* Al(N(CH3)2)2Cp adsorbed on Al/Cu-terminated η2-CuAl(001) (axes b < c < a): r2SCAN+rVV10//rev-vdW-DF2 (remark: the same calculation in rev-vdW-DF2 missed its lab check; an adsorbate's ring lies on the surface, and has nearly left its metal) formation energy (against Al(N(CH3)2)2Cp(g)) -3.35 eV, formation energy (against Al(s), CH4(g), NH3(g) and H2(g)) 7.09 eV
* interstitial oxygen near the interface between SiO2 and Si(111), 0.6 Å inside the Si at interface 1, bonds to 2 Si in the 0 charge state and to 2 Si in the -2 charge state, Fermi level at Si VBM, against molecular O2: HISS (remark: one site in one model; not checked against measurements) formation energy (charge 0) -4.07 eV
* O-vacancy defect near the SiO2–4H-SiC(1-100) interface, 0.4 Å into the amorphous SiO2 from interface 1, at a site bonded to 2 Si, Fermi level at the VBM of 4H-SiC, against O2 molecules: HISS (remark: one site in one model; its rebonding leaves an atom further out short of a bond; involves a charge that breaks a bond of the interface's own; not checked against measurements) formation energy (charge -1) 8.65 eV, formation energy (charge -2) 12.40 eV
* germanium vacancy near the interface of HfO2/SiO2 on Si0.75Ge0.25(001) coherently strained to Si, 7.3 Å into the Si0.75Ge0.25 from interface 4, the lower (001) face of Si0.75Ge0.25 against SiO2, at a site bonded to 1 Ge + 3 Si, Fermi level at the VBM of Si0.75Ge0.25, against Ge: DFT-HSE06 (remark: one site in one model; the defect moves or rebonds away from this site; not checked against measurements) formation energy (charge 0) 3.41 eV
* SiH2CH3 adsorbed on Ni-terminated δ-Ni2Si(100) (axes b < a < c) precovered with 13.4 Si per nm², supercell area of 1.05 nm²: RPBE//rev-vdW-DF2 (remark: the same calculation in rev-vdW-DF2 missed its lab check on clean surfaces; the surface itself rearranges) formation energy (against CH4(g), SiH4(g) and H2(g)) -0.18 eV, change in adsorption energy from the clean surface (positive if weaker) 0.76 eV
* Ir(C2H4)2Cp adsorbed on Ir(111) precovered with 7.4 O per nm², supercell area of 1.61 nm²: optB88-vdW//rev-vdW-DF2 (remark: the same calculation in rev-vdW-DF2 missed its lab check on clean surfaces) formation energy (against Ir(C2H4)2Cp(g)) -1.56 eV, change in adsorption energy from the clean surface (positive if weaker) -0.44 eV
* PH adsorbed on Rh(100): r2SCAN+rVV10//rev-vdW-DF2 (remark: the same calculation in rev-vdW-DF2 missed its lab check) formation energy (against PH3(g) and H2(g)) -3.43 eV
* substitutional Cl at the O site in a-InGaZnO with In:Ga:Zn = 3:1:1, O site with Ga–O = 1.83 Å and In–O = 2.07, 2.20 Å before defect formation, EF = E_CBM, chemical potentials from ½Cl2 and ½O2: DD-PBE0 (remark: a learned potential made the glass; not checked against measurements; one site in one model; includes a lasting rearrangement of the glass) formation energy (charge +1) 0.96 eV
* Hf(HN(CH3)2)(N(CH3)2)Cp(NH) adsorbed on Hf/N-terminated HfN(100): optB88-vdW//rev-vdW-DF2 (remark: the same calculation in rev-vdW-DF2 missed its lab check; some starts fell apart, so it may be short-lived) formation energy (against Hf(s), CH4(g), NH3(g) and H2(g)) 4.18 eV
* O_i near the a-Al2O3/a-InGaZnO4 interface, 1.5 Å into the amorphous InGaZnO4 from interface 2, bonded to 1 In + 2 O at charge +2, bonded to 1 Al + 1 Ga + 1 In + 1 Zn at charge -2, Fermi level at the VBM of amorphous InGaZnO4, against O2 molecules: HISS (remark: one site in one model; not checked against measurements) formation energy (charge +1) -1.31 eV, formation energy (charge 0) 0.87 eV
* SiH3SiH2 adsorbed on Ru/Si-terminated CsCl-type RuSi(110) precovered with 6.2 CO per nm², supercell area of 0.97 nm²: rev-vdW-DF2 (remark: this method missed its lab check on clean surfaces) formation energy (against SiH4(g) and H2(g)) -1.14 eV
* H_i near the a-Al2O3/a-Si3N4 interface, 3.8 Å inside a-Si3N4 from interface 2, coordinated by 1 N (q = +1) or 1 Si (q = -1), EF = EV of a-Si3N4, H2 molecule reference: DFT-r2SCAN (remark: one site in one model; its rebonding leaves an atom further out short of a bond; the H stays a proton, with its electrons on the stack's own atoms; not checked against measurements) formation energy (charge 0) 1.06 eV
* Ga vacancy near the interface of an Al2SiO5 layer on a GaN(0001) substrate, 0.8 Å into the GaN from interface 1, the Ga face, (0001), of GaN against Al2SiO5, at a site bonded to 3 N + 1 O, Fermi level at the VBM of GaN, against α-Ga: DFT-r2SCAN (remark: one site in one model; not checked against measurements) formation energy (charge +1) 6.83 eV, formation energy (charge -1) 8.06 eV, formation energy (charge -2) 9.47 eV, formation energy (charge -3) 11.54 eV
* an O vacancy in amorphous In-Si oxide (In:Si = 5:1), mean over sites, Fermi level at the conduction band minimum, against ½O2: DFT-r2SCAN (remark: a learned potential made the glass; not checked against measurements; some of its traps are shallow in r2SCAN, and may ionise in a larger cell) formation energy (charge 0) 3.98 eV
* a Mo vacancy near the interface of amorphous HfO2 on monolayer MoS2, 3.0 Å into the monolayer MoS2 from interface 1, at a site bonded to 6 S, Fermi level at the VBM of monolayer MoS2, against bcc Mo: r2SCAN+rVV10 (remark: one site in one model; the carrier is trapped on other atoms nearby; not converged with the cell's size; not checked against measurements) formation energy (charge -2) 9.40 eV, formation energy (charge -3) 11.23 eV
* cyclo-C(CC)CCCHCH adsorbed on the Al/Ru-terminated RuAl(110) surface: r2SCAN+rVV10//rev-vdW-DF2 (remark: the same calculation in rev-vdW-DF2 missed its lab check; the slab's lower magnetic state isn't used) formation energy (against CH4(g) and H2(g)) 9.48 eV
* F-doped amorphous Ga-Zn-O (one F_O, Ga:Zn = 1:1), O position with first-shell Ga at 1.84, 1.89 Å and Zn at 1.91 Å in the undefected host, EF at the CB minimum, (1/2)F2 and (1/2)O2 as energy references: DFT-r2SCAN (remark: a learned potential made the glass; not checked against measurements; one site in one model; includes a lasting rearrangement of the glass) formation energy (charge +1) -0.37 eV
* Me-amd adsorbed on Si-terminated NiSi2(111) precovered with 5.2 CH3 per nm², 1.15 nm² cell, Me-amd: N,N'-dimethylacetamidinate: optB88-vdW//rev-vdW-DF2 (remark: the same calculation in rev-vdW-DF2 missed its lab check on clean surfaces) formation energy (against CH4(g), NH3(g) and H2(g)) 3.25 eV, change in adsorption energy from the clean surface (positive if weaker) 0.36 eV
* H atom adsorbed on Ru(10-15) at a H precoverage of 11.8 nm⁻², supercell area of 1.69 nm²: rev-vdW-DF2 (remark: this method missed its lab check on clean surfaces) formation energy (against H2(g)) -0.34 eV
* V_Ga close to the coherent In0.5Ga0.5As/InP(001) heterointerface, In0.5Ga0.5As strained to InP, 5.2 Å into the In0.5Ga0.5As from interface 1, at a site bonded to 4 As, Fermi level at the VBM of In0.5Ga0.5As, against α-Ga: DFT-HSE06 (remark: one site in one model; a hybrid's energy for a metal is a doubtful reference; not checked against measurements) formation energy (charge -2) 4.36 eV, formation energy (charge -3) 4.90 eV
* CH2CH(CH2)NC(CH3)NC(CH2)CH2 adspecies on the Al termination of NiAl(100): RPBE//rev-vdW-DF2 (remark: the same calculation in rev-vdW-DF2 missed its lab check) formation energy (against CH4(g), NH3(g) and H2(g)) 7.81 eV
* interstitial hydrogen near the interface between HfO2 and Si(001), 0.8 Å into the amorphous HfO2 from interface 2, the lower (001) face of Si against HfO2, bonded to 1 O at charge +1, bonded to 2 Hf at charge -1, Fermi level at the VBM of Si, against H2 molecules: DFT-r2SCAN (remark: one site in one model; its depth differs with its charge; not checked against measurements) formation energy (charge -1) 0.83 eV
* atomic H adsorbed on Mo(110) precovered with 1.7 acac per nm², 1.75 nm² cell, acac: acetylacetonate: RPBE//rev-vdW-DF2 (remark: the same calculation in rev-vdW-DF2 missed its lab check on clean surfaces; the search may have missed a lower arrangement of the layer) formation energy (against H2(g)) -0.68 eV
* interstitial hydrogen near the interface between GeO2 and Ge(111), 2.2 Å into the amorphous GeO2 from interface 1, bonded to 1 O at charge +1, bonded to 1 O at charge -1, Fermi level at the VBM of Ge, against H2 molecules: DFT-HSE06 (remark: one site in one model; the H stays a proton, with its electrons on the stack's own atoms; not checked against measurements) formation energy (charge 0) 0.53 eV, formation energy (charge -1) 1.03 eV